{"formula": "4H-silicon carbide", "case": "interstitial F atom neighboring Ga at the Si position, 4H structure, defect charge -1, electron spin 1/2, hexagonal silicon lattice position, roughly C1 symmetry", "xc": "PBEsol on HSE06 geometries", "remark": "this charge is never the stable one", "net spin on all the C atoms [electrons]": 0.82, "net spin on all the F atoms [electrons]": 0.06, "net spin on all the Ga atoms [electrons]": 0.04, "net spin on all the Si atoms [electrons]": 0.07}